Within rev-vdW-DF2, CO2 on CO-precovered Mo(110) (10.7 CO/nm²) (lateral cell area: 1.12 nm²) is found to have a Bader charge on the adsorbate (net) of 0.00 e, an adsorption-induced work function shift Δφ of 0.00 eV and a highest-frequency harmonic mode of the adsorbate of 2343 cm^-1.
the reaction of ScBr3 with N2H4 to form Sc(NH2NH)Br2 and HBr in the gas phase was studied in ωB97M-V//ωB97X-D3(BJ) (remark: this method missed its lab check on transition metals' reaction enthalpies), where its ΔH_r(T = 298 K) equals 15.0 kJ mol⁻¹, its Gibbs free energy of reaction at 100 °C and 1 bar equals 17.2 kJ mol⁻¹, its Gibbs free energy of reaction at 200 °C and 1 bar equals 17.6 kJ mol⁻¹, its Gibbs free energy of reaction at 300 °C and 1 bar equals 17.7 kJ mol⁻¹ and its Gibbs free energy of reaction at 400 °C and 1 bar equals 17.6 kJ mol⁻¹.
the (110) surface of tetragonal (P42/nmc) ZrO2 (indexed on the primitive cell, with water at a chemical potential of -1.5 eV from a free molecule's energy at 0 K, lowest termination found) was studied in r2SCAN+rVV10 (remark: this method missed its lab check), where its surface energy equals 1.59 J/m².
Substitutional zinc on the aluminum site in alpha-aluminium oxide in R-3c (charge 0, spin 1/2, about C1 symmetry, nucleus: O with 3 Al at 1.89 to 1.99 Å and 1 Zn at 2.08 Å, with the most spin) was studied in DFT-HSE06, where its ¹⁷O principal hyperfine coupling constant (smallest in magnitude) equals 17.5 MHz, its principal component of A(¹⁷O) with the second-largest magnitude equals 17.6 MHz, its principal component of A(¹⁷O) with the largest absolute value equals -155 MHz and its core-polarization contribution to the ¹⁷O isotropic hyperfine coupling constant equals 48.4 MHz.
Within PBEsol ΔSCF on HSE06 geometries, an Al atom (bonded to 5 O at 1.80 to 1.93 Å; 0.8 Å into the amorphous Al2O3 from the interface) in a stack of orthorhombic Hf0.5Zr0.5O2(100) on amorphous Al2O3 (remark: atoms' shifts narrowly missed their lab check; one small model of the interface; the alloy is an ordered stand-in; the frozen core made Al's shifts 12% off in test molecules) is found to have an Al 2p chemical shift from the average binding energy in the bulk-like region of the amorphous Al2O3 of -0.08 eV, an initial-state component of the aluminum 2p chemical shift from the mean peak position inside the amorphous Al2O3 of 0.17 eV and a final-state contribution to the Al 2p core-level shift relative to the mean line inside the amorphous Al2O3 of -0.25 eV.
Within RPBE on r2SCAN+rVV10 geometries, a PbTiO3(001) thin-film capacitor (polar tetragonal P4mm phase) with Ir-terminated IrAl(001) electrodes at zero bias (short circuit) (16 cation planes thick, ending in TiO2 below and PbO above, CsCl-type IrAl strained to fit the film, abrupt single-domain model, polarized toward the top interface) (remark: the same calculation in HSE06 missed its lab check; the electrode is strained by up to 8.3%) is found to have a φ_Bn at the interface where P points from the electrode into the film of 0.65 eV, an n-type SBH (polarization into the interface) of 0.61 eV, a Schottky barrier for holes Φ_Bp (P away from the contact) of 1.13 eV and an E_F − E_V at the interface that the polarisation points towards of 1.17 eV.
Within HSE06 on r2SCAN geometries, an O atom (bonded to 3 Ga at 1.85 to 1.99 Å) in a-InGaZnO4 model prepared by cooling at 270 K/ps (non-defective cell, melt-quench realization 6) (remark: such values missed their lab check; a learned potential made the glass) is found to have a C_Q (e²qQ/h) of ¹⁷O of 3.98 MHz.
a near-interface C dangling bond with three Si back-bonds at SiO2/4H-SiC(11-20) (0.9 Å into the 4H-SiC from interface 2) was studied in TASK (remark: one site in one model; the same calculation in HSE06 failed its lab check), where its Hubbard U of the defect level, U_eff, with q = 0 as the middle charge state equals 1.80 eV.
Within PW6B95-D3(BJ)//ωB97X-D3(BJ), the gas-phase reaction HfI4 + SiF(OH)(OSiH3)2 → Hf(OSiF(OSiH3)2)I3 + HI (second reactant: a molecular model of a silanol beside a fluoride; surface modeled: silica) (remark: not checked against measurements; another of the model's groups binds in the highest saddle, which may lie too low) is found to have a H(TS) − H(separated reactants) at 298 K on the singlet (S = 0) surface of -13.3 kJ mol⁻¹.
An O atom (bonded to 3 Al at 1.78 to 1.82 Å; 2.7 Å from the defect's centre; 3.8 Å into the amorphous Al2O3 from the electrode's outer plane) at an O vacancy (3.9 Å into the amorphous Al2O3 from the electrode's outer plane) in a stack of sandwich of non-crystalline Al2O3 between TiN(001) slabs (oxygen content raised by 5.2 atoms per nm²) was studied in PBEsol ΔSCF on r2SCAN geometries (remark: atoms' shifts narrowly missed their lab check; one small model of the interface; the stack has a lower, rebuilt form; the oxide's binding energies are probably too high), where its oxygen 1s photoelectron binding energy E_b below the Fermi level, calibrated to one experimental reference line equals 531.78 eV.
Ge (Fd-3m) doped with 1.85 at.% substitutional As (8.1×10²⁰ cm⁻³) (periodically doped with neutral impurities, r2SCAN cell parameters from before doping, excluding SOC, CB edge read at the L point) was studied in TASK on r2SCAN geometries (remark: not checked against measurements), where its no. of mobile electrons per dopant atom equals 1.
Within RPBE + transition-state theory with a kT/h prefactor, a regular Ge-Ge bond near the interface of GeO2 on Ge(001) (1.1 Å into the Ge from interface 1, total charge 0, reaction: Ge-Ge + H2 → Ge-H + H-Ge) (remark: one path at one site in one model; the reactants have a lower arrangement; not checked against measurements) is found to have an order of magnitude, log10(k/s⁻¹), of the forward rate with zero-point vibrational energy correction at 125 °C of -12.0 and an order of magnitude, log10(k/s⁻¹), of the forward rate with zero-point vibrational energy correction at 400 °C of -1.6.
O_i point defect near the interface of a-HfO2 on a-InGaZn4O7 (1.2 Å from interface 1 in a-HfO2, bonded to 2 O for q = +2 and to 2 Hf + 1 Zn for q = -2) was studied in DFT-HSE06 (remark: one site in one model; a metastable level; the glass itself may hold the carrier; the defect moves or rebonds away from this site; this method missed its lab check; includes rebonding), where its Franck–Condon (vertical) transition level from charge +1 to 0, above E_v of a-InGaZn4O7 equals 2.68 eV, its reorganization energy in the final charge state, q = +1 → 0 equals 2.28 eV and its mass-weighted displacement ΔQ between charge states +1 and 0 equals 18.8 amu^½ Å.
polar orthorhombic (Pca21) HfO2 with Sc on 3.12% of the cation sites and F on 1.56% of the anion sites (stress-free, one quasi-random Hf31ScO63F cell) was studied in DFT-HSE06 (remark: not checked against measurements), where its B_H equals 219 GPa and its shear modulus (Voigt–Reuss–Hill average) equals 118 GPa.
Within RPBE//rev-vdW-DF2, H abstraction from adsorbed cyclo[CH2CH2CH2CH2CH2CH2CHCH] giving adsorbed cyclo[CH2CH2CH2CHCH2CH2CHCH] and adsorbed H on Al-terminated θ-CuAl2(001) is found to have a forward barrier E_a,fwd, referenced to the adsorbed reactant of 2.33 eV and a transition-state energy referenced to the vapour-phase reactant of 2.14 eV.
A substitutional selenium atom in diamond-cubic germanium (1 × 10²⁰ cm⁻³ defects in the +1 charge state, 1 unpaired electron each, excluding scattering by free carriers) was studied in r2SCAN + T-matrix and Boltzmann transport (remark: this method missed its lab check on dopants that give free carriers; leaves out scattering by the defect's spin or reorientation; sensitive to a small gap between the defect's levels), where its average defect scattering rate of 0.5 THz phonons from mass contrast alone equals 8.4e-05 ns⁻¹, its average defect scattering rate of 1 THz phonons from mass contrast alone equals 0.0015 ns⁻¹, its average defect scattering rate of 1.5 THz phonons from mass contrast alone equals 0.011 ns⁻¹, its average defect scattering rate of 2 THz phonons from mass contrast alone equals 0.097 ns⁻¹, its average defect scattering rate of 3 THz phonons from mass contrast alone equals 0.25 ns⁻¹ and its average defect scattering rate of 4 THz phonons from mass contrast alone equals 0.10 ns⁻¹.
an isolated pair of neutral Ca and As atoms (lowest electronic state found, head-on collision, by centre-of-mass energy) was studied in scalar-relativistic Hartree-Fock (remark: not checked against measurements), where its classical turning point at 1 eV equals 2.302 angstrom, its classical turning point at 3 eV equals 2.071 angstrom, its classical turning point at 10 eV equals 1.687 angstrom, its classical turning point at 30 eV equals 1.353 angstrom, its classical turning point at 100 eV equals 1.044 angstrom and its classical turning point at 300 eV equals 0.771 angstrom.
Substitutional boron on the aluminum site in CuAu-I GaAlAs2 (chemically ordered alloy, elemental reservoirs (Δμ_i = 0 for all species)) was studied in r2SCAN with HSE06 band edges (remark: not checked against measurements), where its formation energy with the Fermi level at midgap equals 2.07 eV and its thermodynamically stable charge state at E_F = E_VBM + E_g/2 equals 0.00 e.
MoO2Cl2 adsorbed on a full inhibitor layer of pyridine (bound by pyridine → pyridine*; 2.1 per nm²) on a-SiO2 slab with 4.1 surface OH per nm² (slab cell with a surface area of 1.45 nm²) was studied in rev-vdW-DF2//r2SCAN+rVV10 (remark: not checked against measurements; one patch of a glass that a learned potential made; the slab has a lower form), where its adsorption energy of the intact molecule, negative when bound equals -0.97 eV.
an N DB with three Ga back bonds near the SiO2/GaN interfaces on the polar faces (0.9 Å into the GaN from interface 2, the N face, (000-1), of GaN against SiO2, total charge 0, reaction: N• + H2 → N-H + H) was studied in DFT-r2SCAN (remark: one path at one site in one model; a higher saddle may be missing; not checked against measurements), where its forward activation energy equals 1.11 eV and its barrier height for the reverse reaction equals 1.46 eV.
the contact between hcp Os(0001) (bottom) and fcc Cu(111) (top) (layers listed bottom to top, 13:16 commensurate supercell, up to 1.2% strain, close-packed directions misaligned by 14° between successive crystals) was studied in DFT-r2SCAN (remark: an idealized interface), where its electrons lost per unit area by the lower Os (Bader analysis, negative if gained) equals -0.6 e/nm² and its σ_Bader(Cu, top) equals 0.6 e/nm².
Within transition-state theory on r2SCAN+rVV10, the reaction Si-O + H2O → Si-OH + H-O of one molecule with one Si-O bond in amorphous silicon oxycarbide with 9% C and no H (modelled as Si42C10O64) (at one 1.67 Å bond picked for a low transition state, with the attacked Si bonded to 4 O, and the leaving O to 2 Si at an angle of 133° to the bond) (remark: not checked against measurements; the glass is a bond-switching model; other bonds change too; includes the molecule's move from another atom, where it may react more easily; no tunnelling or back reaction) is found to have a base-10 logarithm of the ZPE-inclusive rate prefactor in s⁻¹ at 25 °C of 14.3, a log10 of the rate constant in s⁻¹ from the pre-reaction complex at 400 °C of 8.2, a base-10 logarithm of the ZPE-inclusive rate prefactor in s⁻¹ at 400 °C of 13.3, a log10 of the rate constant in s⁻¹ from the pre-reaction complex at 900 °C of 10.0 and a base-10 logarithm of the ZPE-inclusive rate prefactor in s⁻¹ at 900 °C of 13.0.
Within r2SCAN+rVV10//rev-vdW-DF2, scission of surface-bound Ru(CH2CHCH2)2 into surface-bound Ru(CH2CHCH2) and CH2CHCH2 on Ru(0001) (remark: the same calculation in rev-vdW-DF2 missed its lab check; the barrier may be far too high, as the path may not begin at the reactant's lowest pose) is found to have a forward barrier E_a,fwd, referenced to the adsorbed reactant of 0.71 eV.
the gas-phase dissociative electron attachment e⁻ + FeI2 → FeI⁻ + I was studied in r2SCAN-D4//ωB97X-D3(BJ) (remark: not checked against measurements), where its thermodynamic threshold energy at 0 K equals 1.62 eV.
Within RPBE//rev-vdW-DF2, OH on Al/Rh-terminated RhAl(110) (remark: the same calculation in rev-vdW-DF2 missed its lab check) is found to have a formation energy ΔE_f with respect to gaseous H2O and H2 of -0.18 eV.
Within ωB97M-V without VV10//ωB97X-D3(BJ), gaseous GaCl2(OMe) (name: dichloro(methoxo)gallium) (remark: not checked against measurements) is found to have an orientationally averaged static electronic polarizability of 10.6 Å3.
Within B2GP-PLYP-D3(BJ)//ωB97X-D3(BJ), the gas-phase dissociation RuClBr → RuBr + Cl (remark: not checked against measurements) is found to have a bond cleavage energy at 0 K of 3.82 eV.
the gas-phase oxygen transfer RhCl(CO)2 + N2O → RhOCl(CO)2 + N2 was studied in ωB97M-V//ωB97X-D3(BJ) (remark: this method missed its lab check on transition metals' reaction enthalpies), where its ΔH_r(T = 298 K) equals -66.6 kJ mol⁻¹, its Gibbs free energy of reaction at 100 °C and 1 bar equals -70.1 kJ mol⁻¹, its Gibbs free energy of reaction at 200 °C and 1 bar equals -71.2 kJ mol⁻¹, its Gibbs free energy of reaction at 300 °C and 1 bar equals -72.4 kJ mol⁻¹ and its Gibbs free energy of reaction at 400 °C and 1 bar equals -73.6 kJ mol⁻¹.
Within r2SCAN+rVV10//rev-vdW-DF2, the reaction 12 Al3Ti(s) + Al(CH3CH(CH2)CH3)3(g) → 12 TiC(s) + 37 Al(s) + 27/2 H2(g) (remark: this method missed its lab check, putting depositions too far uphill) is found to have a ΔE_rxn (electronic) of 1.78 eV, a reaction free energy at 200 °C with each gas at 1 bar of -8.93 eV, a reaction free energy at 300 °C with each gas at 1 bar of -10.51 eV and a reaction free energy at 400 °C with each gas at 1 bar of -12.11 eV.
Within binary-encounter-Bethe (BEB) theory on Hartree-Fock orbitals with an ωB97M-V threshold, gaseous AsBr2 (name: arsenic dibromide) (remark: not checked against measurements) is found to have a maximum total ionisation cross section by electron impact of 11.7 Å² and a position of the maximum in the electron ionisation cross-section of 60 eV.
Within ωB97X-D3(BJ), gaseous MgCp(SH)⁻ (doublet, anion of: (cyclopentadienyl)(sulfanyl)magnesium) is found to have a min. Mg-C distance (centre to ligand) of 2.437 angstrom, a largest Mg–C separation between centre and ligand of 2.506 angstrom, an internuclear separation R(Mg–S) of 2.412 angstrom and an angle between the Mg–Cp centroid vector and the Mg–S bond of 122 deg.
Within r2SCAN+rVV10//rev-vdW-DF2, CH2NH(a) → CHNH(a) + H(a) on the Si-terminated (112) face of the tetragonal polymorph of MoSi2 (remark: not checked against measurements) is found to have a ΔE_r (each adsorbed species calculated separately) of 0.33 eV.